{"formula": "bare Mo(110) slab", "case": "surface Mo atom (bonded to 10 Mo, and to Cl of the adsorbate; level with the adsorbate-free surface's top heavy atom; one of 6 alike) beside intact adsorbed TiCl4, adsorbed at an areal density of 0.89/nm²", "xc": "PBEsol ΔSCF on r2SCAN+rVV10 geometries", "remark": "its lab check passed, but had no case like this; partly dissociated, with a bond stretched by over 18%; at best metastable, as a reacted form is lower", "binding energy of the Mo 3d5/2 photoemission line (zero at the Fermi level, calibrated using one measured line) [eV]": 227.73, "binding energy offset of the molybdenum 3d5/2 photoemission peak from the substrate's own peak [eV]": -0.17}